Computed values

1. vacuum-separated HfO<sub>2</sub> (101) slab containing 8 cation planes and constructed from the non-centrosymmetric orthorhombic structure (space group Pca2_1), polar axis c, with 1 H2O taken up on each face per 36 Å² cell: PBEsol on r2SCAN+rVV10 geometries (remark: not checked against measurements; it may have no barrier to the lower form; sensitive to the arrangement of H; only metastable) vacuum level offset ΔE<sub>vac</sub> (positive polar face minus negative polar face) -2.05 eV
2. vacuum-separated Hf<sub>0.5</sub>Zr<sub>0.5</sub>O<sub>2</sub> (011) slab containing 8 cation planes and constructed from the non-centrosymmetric orthorhombic structure (space group Pca2_1), polar axis c, Hf and Zr in alternate planes, in-plane lattice relaxed, with areas as cut, with 1 × (OH⁻ added on the positive face and H⁺ added on the negative face) per 37 Å² cell: LDA on r2SCAN+rVV10 geometries (remark: not checked against measurements; sensitive to the arrangement of H) vacuum level offset ΔE<sub>vac</sub> (positive polar face minus negative polar face) 0.83 eV
3. a free-standing (011) film of 8 cation layers cut from polar orthorhombic (Pca21) ZrO2, polar axis c, with 1 HF taken up on each face per 38 Å² cell: r2SCAN+rVV10 (remark: not checked against measurements; it may have no barrier to the lower form; sensitive to the arrangement of H; only metastable) vacuum level offset ΔE<sub>vac</sub> (positive polar face minus negative polar face) -1.79 eV